First-principles data

We ran rev-vdW-DF2 on the step Ru(acac)2(CO)2* → Ru(acac)2(CO)* + CO* on the (0001) face of ruthenium precovered by 7.5 O atoms per nm² (1.59 nm² cell, acac: acetylacetonate) (remark: this method missed its lab check on clean surfaces' barriers) and found that its reaction barrier measured from the adsorbed reactant is 0.37 eV and its transition-state energy relative to that on the clean surface, both referenced to the gas phase is 1.19 eV.